Computed values

At the ωB97X-D3(BJ) level, gaseous PdO(OH)⁻ (triplet, anion of: hydroxooxopalladium) shows a shortest distance from the central palladium atom to a ligand oxygen atom of 1.792 Å, a maximum Pd–O distance (central atom to ligand) of 1.989 Å and an angle O-Pd-O of 180 °.